First-principles data

When a Ga atom (neighbours O at 1.83, 1.84 and 1.89 Å; H at 1.65 Å; nearest metal Ga at 3.06 Å; 1.65 Å from the defect) at an O vacancy holding two H (charge 0; as two H on metals; the missing O was bonded to 1 In, 1 Ga and 2 Zn; nearest metals Ga at 1.9 Å, Zn at 2.1 Å, Zn at 3.1 Å, In at 3.3 Å and In at 3.4 Å) in InGaZnO4 (amorphous, quench rate = 270 K/ps) is calculated with LAK on r2SCAN geometries (remark: such values missed their lab check; a learned potential made the glass; includes a lasting rearrangement of the glass), the quadrupole coupling C_Q of ⁷¹Ga is 25.3 MHz and the field-gradient asymmetry η is 0.45.